Crystal & Space group & System & Functional & Remark & Result \\
\hline
clean α-Al$_2$O$_3$(0001) surface & - & F atom (bonded to Ta; one of 2 alike) of intact adsorbed TaF5, coverage 0.73 × 10¹⁴ cm⁻² & r2SCAN ΔSCF on r2SCAN+rVV10 geometries & its lab check passed, but had no case like this & F 1s BE (vs. E$_{vac}$ of the adsorbate-free surface, one-point calibration to experiment) 689.88 eV \\
Si(111) slab with every first-layer Si terminated by a single CH$_3$ & - & surface C atom (bonded to 3 H, and to N of the adsorbate; 2.3 Å above the adsorbate-free surface's top heavy atom) beside reacted N2O (turned into CH3N2O (with CH3 from the slab, on Si)), coverage 0.87 × 10¹⁴ cm⁻² & r2SCAN+rVV10 & other products may be lower & length of the C–H bond 1.09 Å; interatomic distance of the C-N bond (substrate to adsorbate) 1.46 Å \\
heavily doped GaSb (F-43m) with 1.56% substitution of Ga by C ([C] = 2.7×10²⁰ cm⁻³) & - & periodically repeated neutral impurity, at the pure host's r2SCAN+rVV10 lattice constants, SOC not included & r²SCAN & not checked against measurements; one dopant per cell can't show mixed charge states & free carriers per dopant in the host bands 0.00 \\
a-Ga-Zn-O (cation ratio Ga:Zn = 2:1) & - & Ga atom (bonded to 4 O; 3.58 Å from the defect) at an O vacancy holding one H (charge +1; as H on metal; the missing O was bonded to 3 Ga; nearest metals Ga at 1.8 Å, Ga at 1.9 Å, Ga at 2.8 Å, Ga at 3.5 Å and Ga at 3.7 Å) & r²SCAN & not checked against measurements; a learned potential made the glass; includes a lasting rearrangement of the glass; without the cell's charged background, about 0.2 eV higher per unit of positive charge; with the core hole its sign may differ & initial-state Ga 1s core-level shift (CLS) from the mean Ga binding energy in the defect-free film -0.12 eV; initial-state Ga 1s core-level binding energy shift relative to the same atom in the defect-free structure -0.06 eV \\
nitrogen vacancy near the interface of (0001)-oriented GaN with Al$_2$O$_3$ & - & 4.1 Å into the GaN from its (0001) gallium-face interface with Al$_2$O$_3$ (interface 1) & TASK & one site in one model; one charge is only metastable; the same calculation in HSE06 missed its lab check & Fermi level position above the GaN VBM where the stable charge state changes between +3 and +1 -0.06 eV; Fermi level position above the GaN VBM where the stable charge state changes between +2 and +1 -0.14 eV \\
clean β2(2×4)-reconstructed InAs(001) & - & reaction H2O(g) → OH* + H* (dissociative adsorption) at the two atoms of one dimer (bare As and bare As), upper dimer, 2.96 nm² supercell & transition-state theory on RPBE//r2SCAN+rVV10 & r2SCAN+rVV10 missed its lab check on barriers; a higher saddle may lie on the way; the adsorbed state is at another site & log k (base 10, s⁻¹) referenced to the adsorbed state, T = 400 °C -3.3 \\
β-Si3N4(0001) with 6.0 NH2 and 6.0 NH per nm² & - & etch step (*N)2HfF2 + HCl(g) → (*N)HfClF2 + *NH (HCl breaking the Hf-N back bond; once the site has reacted with 1 HF; Hf in place of the reacting Si atom; the site also has a dative bond to *NH; the site also has a dative bond to *NH2), 1.50 nm² cell & RPBE//r2SCAN+rVV10 & not checked against measurements; a proton is already shared or passed in the adsorbed state & adsorption energy of the pre-reaction complex (negative if exothermic) -0.52 eV \\
zirconium disilicide & Cmcm, #63 & suspended (110)-oriented film, 1.19 nm in thickness,, [1$\bar{1}$0] transport at 300 K, 20-atomic-layer slab with two Si-terminated surfaces, each cleaved 0.37 Å above the underlying Si layer & PBEsol + non-self-consistent spin-orbit coupling on rescaled r2SCAN geometries & not checked against measurements & width-normalized ballistic conductance 3.58 G₀/nm; ballistic electrical conductance divided by cross-section area 0.234 ×10¹⁵ S/m²; ballistic conductance per unit area relative to bulk 0.971; relative conductivity σ/σ$_{bulk}$ (constant-τ approximation, same τ for both) 0.623 \\
SiO$_2$(101) (α-cristobalite, 4.9 single silanols/nm²) & - & band of the antisymmetric N-C stretch of CH3 bonded to N (3 modes per cell) at the reacting site after the step Zn-O-H* + Hf(NMe2)4 → Zn-O-Hf(NMe2)3* + HNMe2 (earlier: ZnMe2 binds at O-H and loses Me as CH4, then H2O replaces the grafted group's Me with OH, releasing CH4), computational cell 1.6 nm² in area & rev-vdW-DF2 & not checked against measurements; the product may have lower forms & surface-normal component of the infrared intensity per cell 37 km/mol \\
titanium disilicide & Cmcm, #63 & Pt$_{Si}$ defect, most stable of the symmetry-inequivalent sites & r²SCAN & not checked against measurements & heat of solution of platinum (references: bulk Pt and bulk Si) -1.01 eV \\
a-In-Ga-O (cation ratio In:Ga = 2:1) & - & O atom (bonded to 4 In; 2.10 Å from the defect) at an O vacancy (charge +2; the missing O was bonded to 4 In; nearest metals In at 2.2 Å, In at 2.3 Å, In at 2.3 Å, In at 2.5 Å and In at 3.6 Å) & LAK on r2SCAN geometries & such values missed their lab check; a learned potential made the glass & oxygen-17 quadrupolar coupling C_Q -1.65 MHz \\
heavily doped GaP (F-43m) with 3.12% substitution of Ga by Si ([Si] = 7.7×10²⁰ cm⁻³) & - & non-SOC calculation, ordered array of neutral impurities, host at its undoped r2SCAN lattice constants & TASK on r2SCAN geometries & not checked against measurements & L-valley energy relative to the conduction band minimum in the undoped host 0.232 eV; change with doping in the height of the L valley above the conduction band edge 0.073 eV; Γ-valley energy relative to the conduction band minimum in the undoped host 0.797 eV; Δ(E$_Γ$ − E$_c$) of the Γ conduction valley on doping 0.083 eV \\
SiH$_3$ adsorbed on Si-terminated tetragonal WSi$_2$(112) precovered with 4.0 N(CH$_3$)$_2$ per nm² & - & slab area 1.24 × 10⁻¹⁴ cm² per cell & r2SCAN+rVV10//rev-vdW-DF2 & the same calculation in rev-vdW-DF2 missed its lab check on clean surfaces & E$_{form}$ using SiH$_4$ gas and H$_2$ gas as references -0.49 eV \\
a-In-Ga-O (cation ratio In:Ga = 3:1) & - & H atom (neighbours In at 1.84 Å (which has 5 O), In at 1.86 Å (5 O); nearest O at 2.40 and 2.53 Å; H at 2.20 Å) at an O vacancy holding two H (charge 0; as two H on metals; the missing O was bonded to 3 In and 1 Ga; nearest metals In at 2.1 Å, Ga at 2.2 Å, In at 2.3 Å, In at 2.4 Å and In at 3.3 Å) & LAK on r2SCAN geometries & such values missed their lab check, which had only other elements; a learned potential made the glass & C_Q(²H) 0.085 MHz; η (EFG) 0.06 \\
H transfer to the surface (Si$_2$H$_6$* → SiH$_3$SiH$_2$* + H*) on the Si-terminated (112) slab of tetragonal MoSi$_2$ with a preadsorbed Cl layer of 4.8 atoms nm⁻² & - & slab area 1.24 × 10⁻¹⁴ cm² per cell & RPBE//rev-vdW-DF2 & the surface itself rearranges; the layer rearranges into a higher form than its reference, and a lower one may exist; only an estimate, as no saddle converged & E$_{TS}$ − E(separately adsorbed products) 0.89 eV; coverage-induced shift of the transition-state energy from its clean-surface value, both relative to the gas phase 0.79 eV \\
h-BN & P63/mmc & C on B's site next to C on N's site, at the measured lattice, charge +1, spin 1/2, about C2v symmetry, nucleus: C with 2 N at 1.36 Å and 1 C at 1.43 Å, part of the defect, 1.43 Å from the atom with the most spin & HSE06 & - & isotropic HFCC for ¹³C -24.6 MHz; dipolar ¹³C hyperfine coupling constant T (A∥ = a$_{iso}$ + 2T) -1.15 MHz; Voronoi spin population of the atom 0.023 electrons; site-projected net spin of s character (PAW sphere) -0.003 electrons; integrated p spin density inside the atomic PAW sphere -0.005 electrons \\